Simulation summary

When the (101) surface of NbAu4 (space group I4/mmm) (8.6 Å film) is calculated with SOGGA (remark: doubtful: it includes the strain energy of another functional's geometry), the surface energy γ is 1.74 J/m².

We ran HSE06 hybrid DFT on the (101) surface of La3V2N6 (space group I4/mmm) (11.4 Å film) (remark: doubtful: it includes the strain energy of another functional's geometry) and found that its surface energy γ is 1.23 J/m².

When the (100) surface plane of monoclinic Ni$_6$Fe$_5$Mn (space group No. 12) (d$_{slab}$ = 6.1 Å) is calculated with DFT (PBEsol), the surface energy γ is 2.55 J/m².

When the (11$\bar{2}$0) surface plane of rhombohedral ScRbTe$_2$ (space group No. 166) (d$_{slab}$ = 4.3 Å) is calculated with DFT-LDA (remark: doubtful: it includes the strain energy of another functional's geometry), the surface energy γ is 0.35 J/m².

We ran EAM (force field) on the (100) surface plane of tetragonal NiPdFe (space group No. 107) (d$_{slab}$ = 5.2 Å) and found that its surface energy γ is 1.75 J/m².

We ran r2SCAN meta-GGA on the (100) surface plane of tetragonal RuPdSrGe$_2$ (space group No. 119) (d$_{slab}$ = 8.4 Å) and found that its surface energy γ is 1.29 J/m².

We ran rigid-ion Morse (force field) on the (100) surface plane of monoclinic TiGeO$_4$ (space group No. 12) (d$_{slab}$ = 9.3 Å) and found that its surface energy γ is 1.38 J/m².

When the (100) surface plane of orthorhombic ordered In$_{0.6}$Ga$_{0.2}$Al$_{0.2}$Sb (space group No. 44) (d$_{slab}$ = 6.8 Å) is calculated with MACE-MPA-0+D3(BJ) (machine-learned potential), the surface energy γ is 0.61 J/m².

We ran PET-OMat-S (machine-learned potential) on the (100) surface plane of tetragonal Ni$_2$ZrSi$_2$ (space group No. 129) (d$_{slab}$ = 3.8 Å) and found that its surface energy γ is 1.82 J/m².

When the (100) surface plane of tetragonal thallium gallium selenide (space group No. 140) (d$_{slab}$ = 11.9 Å) is calculated with r2SCAN meta-GGA, the surface energy γ is 0.20 J/m².

We ran r2SCAN meta-GGA on the (110) surface plane of tetragonal Pt$_4$Fe (space group No. 87) (d$_{slab}$ = 13.0 Å) and found that its surface energy γ is 2.21 J/m².

We ran EAM (force field) on the (001) surface plane of tetragonal PtTa$_2$ (space group No. 139) (d$_{slab}$ = 12.7 Å) and found that its surface energy γ is 2.28 J/m².